| compound | space group | case | method | remark | result |
|---|---|---|---|---|---|
| O vacancy near the interface of HfO2 on SiO2 on Si(001) | - | 1.1 Å into the amorphous HfO2 from interface 2, the first interface of SiO2 with HfO2, at a site bonded to 3 Hf | HSE | one site in one model; not converged with the cell's size; a lower structure may be missing; this method missed its lab check; includes rebonding | configuration coordinate displacement ΔQ for the +2/0 transition 17.1 amu^½ Å |
| nickel silicide NiSi | Pnma | Si-site vacancy (V_Si) | r2SCAN + dilute-defect thermodynamics | this method missed its lab check on diffusion in compounds | Arrhenius formation energy at 300 °C at exact stoichiometry 1.39 eV; effective defect formation energy E_f,eff from the local Arrhenius slope of concentration at 300 °C, off-stoichiometric with 0.2 at.% excess Ni 0.51 eV; effective defect formation energy E_f,eff from the local Arrhenius slope of concentration at 300 °C, off-stoichiometric with 0.2 at.% excess Si 2.63 eV |
| Ru | Fm-3m | substitutional V on the Ru site at the (111) intrinsic stacking fault | r²SCAN | this method missed its lab check | Δγ per 1% of sites (dilute random solution estimate) -2.1 mJ/m² |
| B2 NiAl | - | r2SCAN structure | LAK | - | ballistic conductance per unit area across the (001) plane 0.979 ×10¹⁵ S/m²; ballistic conductance per unit area across the (110) plane 1.03 ×10¹⁵ S/m²; ballistic conductance per unit area across the (111) plane 1.08 ×10¹⁵ S/m² |
| m-HfO2 | - | W at the Hf position (W_Hf), net spin 2 μB at charge -2 and 1 μB at charge -3, in a metastable form at charge -3 | HISS | one charge is never the lowest (negative U); the same atoms are lower as another defect; such values missed their lab check | relaxation energy in charge state -2, from the equilibrium geometry of charge state -3 1.17 eV; S (q = -2, from the q = -3 geometry) 44; ħΩ (charge -2, -2/-3 configuration coordinate) 22 meV; ħΩ (charge -3, -2/-3 configuration coordinate) 22 meV |
| hydrogen ingress at the Al/Rh-terminated (110) face of RhAl | - | the most weakly bound atom of an adsorbed layer of 10.6 H atoms/nm² (8 per cell), with the others left on the surface, from its most stable site on the surface to that up to 2.15 Å deep | rev-vdW-DF2 | not checked against measurements | overall energy barrier without zero-point correction 1.11 eV |
| low-density amorphous InGaZnO4 (mass density 5.53 g/cm³) containing an H_i defect | - | 168-atom sample no. 4 | r2SCAN + transition-state theory | a learned potential made the glass; the activation energy is too high, to judge by measurements; corrected for the glass's own relaxation | log₁₀ D_eff (cm² s⁻¹) at 100 °C, accounting for trapping in charge state -1, with the Fermi level at the conduction-band minimum -19.5; log₁₀ D_eff (cm² s⁻¹) at 200 °C, accounting for trapping in charge state -1, with the Fermi level at the conduction-band minimum -15.7; log₁₀ D_eff (cm² s⁻¹) at 300 °C, accounting for trapping in charge state -1, with the Fermi level at the conduction-band minimum -13.3; log₁₀ D_eff (cm² s⁻¹) at 400 °C, accounting for trapping in charge state -1, with the Fermi level at the conduction-band minimum -11.5 |
| electron-attachment-induced fragmentation of vapor-phase TaF4Cl into TaF3Cl⁻ and neutral F | - | - | r2SCAN-D4//ωB97X-D3(BJ) | not checked against measurements | thermodynamic threshold energy at 0 K 4.31 eV |
| a-In–Ga–Zn–O with cation ratio In:Ga:Zn = 1:3:2 | - | O atom (neighbours Ga at 1.87 Å (which has 4 O), Zn at 1.95 Å (4 O), In at 2.15 Å (6 O), In at 2.24 Å (6 O)), defect-free, quenched sample 2, 1 eV broadening, energy scale calibrated to ZnO's measured peak | r2SCAN with half a core hole | such values missed their lab check; a learned potential made the glass | X-ray absorption onset E_onset at the O K edge (0.25 Mb criterion) 532.54 eV; O K-edge absorption centroid position in the 528–548 eV window 539.06 eV; O K-edge XAS peak position (1st of 3 peaks) 536.3 eV; E_peak (O K-edge XAS, 2nd of 3 peaks) 538.1 eV; O K-edge XANES peak position (peak 3 of 3) 539.6 eV |
| gas-phase reaction AlH2(iPr-amd) → AlH2(CH3CH(CH3)NC(CH3)NCHCH3) + CH3 | - | iPr-amd: N,N'-diisopropylacetamidinate | CCSD(T)//PBE0-D3(BJ) | not checked against measurements; a structure keeps a stray imaginary mode | enthalpy of reaction at 298 K 327.0 kJ/mol |
| attack of HF2⁻ on Si(OH)3-OSn(OH)3 (a cluster representing tin silicate) that breaks the Si–O bond in water | - | 3 further explicit waters, etchant at 1 mol/L, associative path | LC-ωPBE-D3(BJ)/SMD//B3LYP-D4 | this method missed its lab check; includes the metal's uptake of water; the metal may hold too few waters; forms with a further bridge, which can be much lower, were left out | relative Gibbs free energy of transition state 4 at 25 °C (Si–O bond cleavage and H transfer, separated reactants = 0) -11.8 kJ/mol; ΔG of the product complex vs. separated reactants (25 °C) -45.1 kJ/mol |
| the aqueous cleavage of the Si-O bond of SiF3-OSi(OH)3 (a cluster model of SiO2) by two HF | - | 3 further explicit waters, etchant at 1 mol/L, its parts already together, associative path | r2SCAN-D4/SMD//B3LYP-D4 | this method missed its lab check; the change with temperature is unreliable | log10(k_Eyring/s⁻¹) per bond at 80 °C with 1 mol/L pre-associated etchant 7.0 |
| adsorbed CH3 on the Si-terminated (112) surface of tetragonal MoSi2 | - | 1.24 nm² cell | optB88-vdW//rev-vdW-DF2 | not checked against measurements; the surface itself rearranges; may be far too high, as forms that rebuild the surface were set aside | adsorption energy per adsorbate averaged over the adlayer, 11.3 per square nanometre, negative if bound -1.83 eV; adsorption energy per adsorbate averaged over the adlayer, 12.1 per square nanometre, negative if bound -1.63 eV |
| amorphous SiO2 surface carrying 4.1 × 10¹⁴ OH/cm² | - | band of the Hf-N stretch of N bonded to two C and Hf (mixed with the rock of CH3 bonded to C; skeletal bend at N bonded to two C and Hf; the higher in wavenumber of 2 such; one mode per cell) at the reacting site before the step O-H* + O-Hf(NEtMe)3* → (O)2Hf(NEtMe)2* + HNEtMe (earlier: Hf(NEtMe)4 binds at O-H and loses NEtMe as HNEtMe), 1.5 nm² cell | rev-vdW-DF2 | one small patch, and a learned potential made the glass | mean bond length ⟨r⟩ of the stretching bonds 2.016 Å |
| AlN(0001) with every outermost Al singly capped (NH2:NH3 = 3:1), following NH2 → Cl ligand exchange at 3.0 nm⁻² | - | removal of one surface atom as AlCl3(g), 1.00 nm² cell | RPBE//r2SCAN+rVV10 | not checked against measurements; an upper bound; the polar slab has an unscreened field | lowest-energy removal cost among the sites examined, any ligands taken off the surface 4.89 eV |
| amorphous MoO3 surface bearing 4.1 OH groups per square nanometer, a model of the native oxide on Mo metal | - | reaction Ru(C6H6)(chd) → Ru(C6H6)* + chd (Ru(C6H6)(chd) = (benzene)(1,3-cyclohexadiene)ruthenium), 1.46 nm² cell, gas at 10 Pa | transition-state theory on r2SCAN+rVV10 | this method missed its lab check on sticking probabilities; a lower path may exist; an upper limit; from a constrained structure, not a true saddle; one patch of a glass that a learned potential made; with estimated vibrations | log10(r_net / s⁻¹) per site at 150 °C, competing reactions neglected -10.9; log10(r_net / s⁻¹) per site at 250 °C, competing reactions neglected -6.4; log10(r_net / s⁻¹) per site at 350 °C, competing reactions neglected -4.2; log10(r_net / s⁻¹) per site at 450 °C, competing reactions neglected -3.7 |